When Cl4 Cs1 In1 (#137) (under 2 GPa pressure) is calculated with PBEsol, the change in volume is -14.24 %. We ran PBEsol on Lu1 O4 Ta1 (#115) (under 3 GPa pressure) and found that its change in volume is -1.455 %.